{"compound": "homogeneous gas reaction in which MoO2I2 and Al(C2H5)3 swap ligands to yield MoO2(C2H5)I and Al(C2H5)2I", "method": "ωB97X-D3(BJ)", "Mo–I interatomic distance for the bond that reacts in the first reactant [Å]": 2.57, "Mo–I Mayer bond order in the first reactant (reacting bond)": 1.12, "Hirshfeld charge of Mo in the first reactant [e]": 0.75, "separation between the Al and C atoms of the second reactant's reacting bond [Å]": 1.96, "Al-C Mayer BO (reacting bond, reactant 2)": 1.03, "charge on the aluminum centre in the second reactant by Hirshfeld partitioning [e]": 0.57}